r²SCAN ΔSCF gives an In atom (neighbours O at 2.10, 2.17, 2.19 and 2.20 Å; H at 1.75 Å; nearest metal Ga at 2.95 Å; 1.75 Å from the defect) at interstitial H (charge -1; as H on metal; nearest metals In at 1.7 Å, Ga at 2.8 Å, Ga at 3.5 Å and Zn at 3.7 Å) in low-density non-crystalline InGaZnO$_4$ (mass density 4.75 g/cm³) (remark: not checked against measurements; a learned potential made the glass; usually not the lowest form at this charge; without the cell's charged background, about 0.2 eV higher per unit of positive charge) an In 3d chemical shift in binding energy, referenced to the average of all In sites in the defect-free film of -0.59 eV.